According to RPBE-D3//r²SCAN+rVV10, InMe3 adsorbed on GaAs(100)-(2×2), ending in As dimers with one H each (molecular adsorption, coverage 0.78 nm⁻²) (remark: not checked against measurements; at best metastable, as a reacted form is lower in r2SCAN+rVV10) has an adsorption energy, defined as E(adsorbate/surface) − E(surface) − E(free adsorbate) of -0.75 eV.
According to r²SCAN, the recoil ejection of MoCl from the surface of monolayer of MoS2, then modified (S replaced by Cl: 8.6 per nm²) (kick along the outward normal to the group MoCl as a whole with ligands that it shared with its neighbours, which has 3 Mo-S, 2 Mo-Cl and 2 Cl-Mo bonds to the surface and whose Mo lies 1.97 Å below the highest atom, 1.40 nm² cell at 0 K) (remark: not checked against measurements) has an energy cost of removing a neutral MoCl group with both fragment and surface held rigid of 8.96 eV.
According to RPBE//rev-vdW-DF2, the reaction Rh(CH2CHCH2)(CO)2* + H* → Rh(CO)2* + CH3CHCH2* on Rh(100) (remark: this method puts whole depositions too far uphill) has a reaction energy for separately adsorbed reactants and products of -0.25 eV.
According to PBEsol, O diffusion along the coherent interface of Ir(111) with Ru(0001) (1:1 surface cells in registry, relative rotation 0°, ruthenium strained by 0.5% and 0.5%) (remark: the same calculation in r2SCAN missed its lab check; an idealized interface) has an energy penalty for substitutional occupancy by O relative to its most stable state there of 0.00 eV and an energy penalty for interstitial occupancy by O relative to its most stable state there of 0.23 eV.
At the HSE06 ΔSCF on r²SCAN+rVV10 geometries level, a Cl atom (in Cl4Ta; bonded to Ta; accepting an H bond from O) of the adsorbed product of the step O-H* + TaCl5 → O-TaCl4* + HCl on hydroxylated monoclinic ZrO2(-111) surface (4.5 bridging OH/nm²) (adsorbate coverage of 0.75 per nm²) (remark: not checked against measurements; the product may have lower forms) shows a Cl 2p3/2 CLS relative to gas-phase TaCl5 (Cl bonded to Ta, averaged over 5 atoms) of -2.41 eV.
At the RPBE//rev-vdW-DF2 level, the decomposition of CH3CH2I* into C2H5* and I* over Ir(111) with MeCp preadsorbed at 1.9 × 10¹⁴ cm⁻² (surface cell area 1.61 nm²) (remark: the clean surface's cell may differ in width; further bonds break past the saddle) shows a TS energy shift, covered minus clean surface, gas-referenced of 0.72 eV.
According to r²SCAN, Zn at an interstitial site (Zn_i) in cubic diamond (C) has a nearest-neighbour Zn–C distance, charge state 0 of 1.70 Å, a nearest-neighbour Zn–C distance, charge state -1 of 1.74 Å and a nearest-neighbour Zn–C distance, charge state -2 of 1.75 Å.
According to B3LYP-D4/C-PCM, the second transition state in the aqueous cleavage of the Si-Si bond of SiHF-Si on an edge of a ten-atom cage cut from silicon and capped with H, as on a (100) face (a cluster model of silicon) by water (helped by H3PO4) (3 further explicit waters, etchant at 1 mol/L, associative path; at this point: Si-Si breaks) has a silicon–silicon separation along the bond to the leaving group of 3.521 Å and an imaginary-mode frequency ν_i (magnitude) of 51 cm⁻¹.
According to r²SCAN, a Zn atom (bonded to 4 O; 2.76 Å from the defect) at an O vacancy (charge +2; the missing O was bonded to 2 In and 2 Zn; nearest metals In at 2.1 Å, Zn at 2.2 Å, In at 2.6 Å, Zn at 2.8 Å and In at 3.4 Å) in amorphous mixed oxide of indium, gallium and zinc in the atomic proportions 5:1:3 (remark: such values missed their lab check; a learned potential made the glass; the sign means little, as η is near 1) has a C_Q (e²qQ/h) of ⁶⁷Zn of 17.5 MHz and a η_Q of 0.94.
At the PBEsol on rescaled r²SCAN geometries level, Cl trapped at a vacancy of Si in Ni2Si [Pnma] (Cl next to 9 Ni, including the vacancy's formation, Cl taken from HCl with release of H2, removed Si referred to the pure element) (remark: not checked against measurements) shows a solution energy without ZPE correction of 4.62 eV and a solution energy including r2SCAN zero-point energy of 4.61 eV.
At the PBEsol ΔSCF on HSE06 geometries level, an O atom (bonded to 1 H at 0.97 Å and 3 In at 2.11 to 2.35 Å; bonded to the added H; 2.3 Å into the amorphous In2O3 from the interface) at an O vacancy with added NH (charge +5; spin moment 1 μB; 1.3 Å into the amorphous In2O3 from the interface) in a stack of amorphous HfO2 film on amorphous In2O3 (remark: atoms' shifts narrowly missed their lab check; one small model of the interface; the mean of any spin-split line; includes a wider rearrangement of the stack; atoms move off their sites; the passivant doesn't stay bonded at the defect) shows a ΔE_B(O 1s) referenced to the average line position inside the a-In2O3 layer without the defect of 2.20 eV.
According to r²SCAN+rVV10, an isolated Mo adatom at a close-packed step edge of V(110) (remark: the adatom is metastable, as it's lower once it enters or rearranges the surface) has an adsorption energy difference between the foot of the step and the terrace (step minus terrace, negative if the step is favored) of -0.688 eV.
At the HSE06 level, the Ge–Zn complex (Ge_Ga–Zn_Ga) in β-Ga2O3 (most favourable atomic arrangement for each defect charge) (remark: the pair may not be bound; the supercell may bias an open shell's anisotropy; not checked against measurements) shows a gradient of formation energy against tensile biaxial strain, (001) plane, charge +2, p-type limit (E_F at VBM) of -122 meV/% and a strain derivative of the defect formation energy under uniaxial tension along [100], charge state +2, Fermi level at the VBM of -43 meV/%.
According to HSE06, Ti at an interstitial site (Ti_i) in C1 N4 Si2 [Aea2] (remark: a lower state may be missing; this method missed its lab check on levels) has a PL FWHM (300 K, electron capture, initial charge +1) of 0.81 eV.
At the RPBE level, a single Zr adatom at a close-packed step of Nb(110) (remark: the same calculation in r2SCAN+rVV10 missed its lab check on barriers; the slab's magnetism may be an artefact) shows an E_a for hopping along the step foot of 0.277 eV, a step-down diffusion barrier via the hopping mechanism, relative to the upper-edge site of 1.296 eV and an E_a for step descent by exchange (initial state at the upper step edge) of 0.531 eV.
According to r²SCAN, the Nb–vacancy complex (Nb_W–V_W) in 2H-WS2 [P6_3/mmc] (2H, expt. lattice, -1 charge state) (remark: such values missed their lab check, which had only other elements) has an initial-state S 2p core-level binding-energy shift relative to the perfect crystal, averaged over 2 atoms 1.9 Å from the defect center of -1.43 eV, a W 4f initial-state CLS (binding-energy scale, perfect-crystal reference) of one atom at a distance of 2.7 Å from the defect centre of -0.25 eV, a S 2p BE(defective) − BE(pristine), initial state only, 2-atom mean for the lower-valued of 2 kinds of site at 2.9 Å from the defect centre of -1.14 eV, a S 2p BE(defective) − BE(pristine), initial state only, 2-atom mean for the higher-valued of 2 kinds of site at 2.9 Å from the defect centre of -0.58 eV, a S 2p initial-state CLS (binding-energy scale, perfect-crystal reference) of one atom at a distance of 3.6 Å from the defect centre of -1.10 eV and an initial-state S 2p BE shift vs. pristine bulk (one atom at 3.7 Å from the defect center, lower-valued of 2 distinct environments there) of -1.13 eV.
According to DD-RSH-CAM + a hydrogenic model with r²SCAN's band mass, a Bi-on-Cd substitution (Bi_Cd) in zinc-blende CdS [F-43m] (remark: spin-orbit coupling matters here, and is left out) has a (+/0) donor level above the valence band of 2.65 eV and a (+/0) donor level below the conduction band of 0.03 eV.
At the HISS level, the N–H complex (N_O–H_i) in bixbyite In2O3 [Ia-3] (net spin moment: 1 μB for charge +1, 0 μB for charge 0, metastable defect configuration for charge 0) (remark: one charge is never the lowest (negative U); this method missed its lab check) shows a (+/0) donor level above the valence band of 2.15 eV and a (+/0) donor level below the conduction band of 1.40 eV.
At the DD-RSH-CAM level, Au on Ge's site in α-quartz GeO2 [P3121] shows a nearest-neighbour Au–O distance, charge state 0 of 1.92 Å, an off-center displacement of Au (charge state 0) of 0.20 Å, a nearest-neighbour Au–O distance, charge state -1 of 1.96 Å, an off-center displacement of Au (charge state -1) of 0.12 Å, a nearest-neighbour Au–O distance, charge state -2 of 1.96 Å and an off-center displacement of Au (charge state -2) of 0.95 Å.
At the PBEsol ΔSCF on r²SCAN+rVV10 geometries level, a surface Si atom (bonded to O and 2 C, and to C of the adsorbate; 1.4 Å below the adsorbate-free surface's top heavy atom) beside reacted CH2 (turned into C2H5 (with CH3 from the slab, on Si)) on SiO2(101) (α-cristobalite, OSiMe3: 2.4 nm⁻², OH: 2.4 nm⁻²) (adsorbate coverage of 0.61 per nm²) (remark: its lab check passed, but had no case like this; one of several forms of this termination; other products may be lower) shows a Si 2p3/2 binding energy (referenced to the vacuum level of the adsorbate-free surface, calibrated to one measured line) of 105.51 eV and a Si 2p3/2 core-level shift with respect to the substrate line of -2.07 eV.
According to LC-ωPBE-D3(BJ)/SMD//B3LYP-D4 with no outer waters, the aqueous conversion of [Ce(NO2)(H2O)7]²⁺ (distorted capped square antiprismatic, doublet, ligand bound by 2 O) to [Ce(NO2)(H2O)8]²⁺ (capped square antiprismatic, doublet, ligand bound by 1 O) (balanced by liquid water; ligand, in any protonation state: nitrite) (remark: not checked against measurements) has a standard ΔG at 25 °C of 20.6 kJ mol⁻¹.
According to ωB97M-V//r²SCAN+rVV10, the reaction SiH4(g) + H* → SiH3* + H2(g) (exchange with a surface group; the molecule's Si atom gives one of its own H atoms to the leaving group, and takes the surface's) at a surface Si atom on 2×1 reconstructed (001) surface of 3C-SiC covered with H (1.52 nm² surface cell) (remark: not checked against measurements) has an activation barrier from the adsorbed state of 2.50 eV, an E_TS relative to separated reactants of 2.28 eV, a reverse reaction barrier relative to the adsorbed product state of 2.14 eV and a ΔE‡_overall, largest rise from any state to a subsequent one, desorption step included of 2.50 eV.
According to PBE0-D3(BJ)//ωB97X-D3(BJ), the gas-phase dissociative electron attachment e⁻ + Y(NH2)(OEt)2 → Y(OEt)2 + NH2⁻ (remark: not checked against measurements) has a reaction threshold energy from thermochemistry at 0 K of 3.31 eV.
According to RPBE, a regular Si–O bond in the interfacial region of SiO2 on Si(001) (0.5 Å into the Si from interface 1, total charge 0, reaction: Si-O + H2 → Si-H + H-O) (remark: one path at one site in one model; not checked against measurements) has an E_a (forward) of 1.96 eV, a reverse reaction barrier of 0.99 eV and a reaction energy, ΔE of 0.98 eV.